Calculated properties

formula; symmetry; case; theory; remark; result
monoclinic HfO2; -; (Mg_{Hf} + N_{O}) complex, charge +2, at a 3-fold site of O, C1 symmetry, local vibrational mode: the 2nd highest of 2, an asymmetric O-N-O stretch; r2SCAN; -; "share of the mode's kinetic energy (on the defect's N) 0.53; share of the mode's kinetic energy (on an O 1.38 Å from the defect's N) 0.31; share of the mode's kinetic energy (on an O 1.32 Å from the defect's N) 0.09"
diamond cubic Si; Fd-3m; Pd on Si's site next to interstitial H, charge +1, Cs symmetry, local vibrational mode: the 2nd highest of 2, mainly a stretch of Si-H; r2SCAN; less sure, as it changed much in a smaller cell; "share of the mode's kinetic energy (on the defect's H) 0.96; share of the mode's kinetic energy (on a Si 1.63 Å from the defect's H) 0.04; angle of the motion from a ⟨100⟩ direction (for the defect's H) 27 degrees"
zinc-blende SiGe; F-43m; interstitial F, an ordered alloy, charge -1, C3v symmetry, local vibrational mode: the 3rd highest of 3, 2-fold degenerate, in a phonon gap; r2SCAN; "the cell may be too small; may depend on the cell's size and k-points"; "share of the mode's kinetic energy (on the defect's F) 0.67; share of the mode's kinetic energy (on a nearby Ge, the higher in share of 2 such) 0.05; share of the mode's kinetic energy (on a nearby Ge, the lower in share of 2 such) 0.05"
bixbyite In2O3; -; (F_{i} + H_{i}) complex, charge 0, C1 symmetry, local vibrational mode: the 3rd highest of 6, a bend or wag of H across its bond to O; r2SCAN; -; "share of the mode's kinetic energy (on the defect's H) 0.94; share of the mode's kinetic energy (on an O 0.98 Å from the defect's H) 0.04; angle of the motion from a ⟨110⟩ direction (for the defect's H) 15 degrees"
4H-SiC; -; (N_{C} + H_{i}) complex, 4H polytype, charge 0, Cs symmetry, local vibrational mode: the 2nd highest of 4; r2SCAN; -; "share of the mode's kinetic energy (on the defect's H) 0.95; share of the mode's kinetic energy (on the defect's N) 0.03; angle of the motion from the c axis (for the defect's H) 63 degrees"
zinc-blende InP; F-43m; C on P's site next to S on P's site, charge 0, Cs symmetry, local vibrational mode: the highest of 3, mainly a stretch of In-C; r2SCAN; -; "share of the mode's kinetic energy (on the defect's C) 0.95; share of the mode's kinetic energy (on an In 2.21 Å from the defect's C) 0.03; angle of the motion from a ⟨111⟩ direction (for the defect's C) 27 degrees"
beta-Si3N4; P63/m; (B_{Si} + Hf_{Si}) complex, charge -1, C1 but nearly Cs symmetry, local vibrational mode: the highest of 3, in a phonon gap; r2SCAN; -; "share of the mode's kinetic energy (on an N 1.58 Å from the defect's B, the higher in share of 2 such) 0.23; share of the mode's kinetic energy (on the defect's B) 0.22; share of the mode's kinetic energy (on an N 1.58 Å from the defect's B, the lower in share of 2 such) 0.18; share of the mode's kinetic energy (on an N 1.78 Å from the defect's B) 0.03; angle of the motion from the c axis (for the defect's B) 8 degrees"
α-Al2O3; R-3c; C on O's site next to a vacancy of O, charge 0, C1 symmetry, local vibrational mode: the 2nd highest of 2, mainly a stretch of Al-C; r2SCAN; may lie within the host's longitudinal optical band; "share of the mode's kinetic energy (on the defect's C) 0.59; share of the mode's kinetic energy (on an Al 1.88 Å from the defect's C) 0.13; angle of the motion from the c axis (for the defect's C) 51 degrees"
GaN; -; (Si_{Ga} + N_{i}) complex, charge 0, Cs symmetry, local vibrational mode: the 10th highest of 11, in a phonon gap; r2SCAN; -; "share of the mode's kinetic energy (on the defect's Si) 0.42; share of the mode's kinetic energy (on an N 1.79 Å from the defect's Si, the higher in share of 2 such) 0.11; share of the mode's kinetic energy (on the defect's N) 0.08; share of the mode's kinetic energy (on an N 1.79 Å from the defect's Si, the lower in share of 2 such) 0.08; share of the mode's kinetic energy (on an N 1.77 Å from the defect's Si) 0.06; angle of the motion from the c axis (for the defect's Si) 85 degrees"
monoclinic InGaZnO4; P2/m; (F_{i} + H_{i}) complex, Ga and Zn ordered in rows, charge 0, C1 symmetry, local vibrational mode: the 5th highest of 6; r2SCAN; -; "share of the mode's kinetic energy (on an O 2.31 Å from the defect's F, the higher in share of 2 such) 0.65; share of the mode's kinetic energy (on the defect's F) 0.08; share of the mode's kinetic energy (on an O 2.31 Å from the defect's F, the lower in share of 2 such) 0.06; share of the mode's kinetic energy (on an O 0.97 Å from the defect's H) 0.06; share of the mode's kinetic energy (on the defect's H) 0.04"
alpha-quartz SiO2; P3221; F on O's site next to a vacancy of Si, charge -1, C1 symmetry, local vibrational mode: the highest of 2, mainly a stretch of O-O, in a phonon gap; r2SCAN; -; "share of the mode's kinetic energy (on an O 1.48 Å from the defect's O) 0.45; share of the mode's kinetic energy (on the defect's O) 0.35; share of the mode's kinetic energy (on a Si 1.68 Å from the defect's O) 0.05; angle of the motion from the c axis (for the defect's O) 54 degrees"
Ge; -; (S_{Ge} + O_{i}) complex, at the measured lattice, charge 0, C1 symmetry, local vibrational mode: the highest of 4, an asymmetric Ge-O-Ge stretch; r2SCAN; -; "share of the mode's kinetic energy (on the defect's O) 0.91; share of the mode's kinetic energy (on a Ge 1.75 Å from the defect's O) 0.06; share of the mode's kinetic energy (on a Ge 1.80 Å from the defect's O) 0.03; angle of the motion from a ⟨111⟩ direction (for the defect's O) 7 degrees"